Computed values

bare (111) face of copper, reaction [C2H3O2]* + AlMe3 → Me* + [C2H3O2]AlMe2* (AlMe3 = trimethylaluminium) at a full inhibitor layer of acetic acid (bound by AcOH → C2H3O2* + ½ H2; 6.7 per nm²), 1.48 nm² surface unit cell, gas-phase pressure of 10 Pa by transition-state theory on optB88-vdW//r2SCAN+rVV10 (remark: not checked against measurements; from a constrained structure, not a true saddle; the product can fall back, so it assumes a further step that takes 1 s; the top may be a constrained point on the way into the layer; with estimated vibrations) → log10 of the net rate per site in s⁻¹ at 150 °C, for this reaction in the absence of competing ones -0.2, log10 of the net rate per site in s⁻¹ at 250 °C, for this reaction in the absence of competing ones -0.2, log10 of the net rate per site in s⁻¹ at 350 °C, for this reaction in the absence of competing ones -0.8
iridium in Fm-3m, Al_Ir-N_i pair, 108-atom host supercell, defects separated by 1.79 Å, no host atom adjacent to both, 3 iridium atoms next to the nitrogen by r²SCAN (remark: not checked against measurements; the interaction reaches far, so further shells and periodic images may matter) → binding energy of the complex (positive if association is favoured) 0.527 eV